Simulation summary

1. bare TiC(100) surface, reaction BuSH → C4H9S* + H* (by C-H scission; BuSH = butanethiol), 1.21 nm² supercell: RPBE//r²SCAN+rVV10 (remark: r2SCAN+rVV10 missed its lab check on barriers) Ea from the adsorbed state 1.43 eV, ETS relative to the separated reactants 1.53 eV
2. slab model of the orthorhombic Pca21 Hf₀.₅Zr₀.₅O₂ (011) surface (free-standing, 8 cation layers), polar c axis, alternating Hf and Zr planes, 1 O per 37 Å² cell on each surface replaced by 2 F apiece, surfaces labeled by the as-cut polarization: r²SCAN+rVV10 (remark: not checked against measurements; the film left that phase as it relaxed, and what it became depends on the search) effective coordination number (ECN) in cation layer 1, counting from the positively polarised face 5.7, effective coordination number (ECN) in cation layer 2, counting from the positively polarised face 6.9, effective coordination number (ECN) in cation layer 3, counting from the positively polarised face 6.3, effective coordination number (ECN) in cation layer 4, counting from the positively polarised face 6.4, effective coordination number (ECN) in cation layer 5, counting from the positively polarised face 6.0, effective coordination number (ECN) in cation layer 6, counting from the positively polarised face 6.2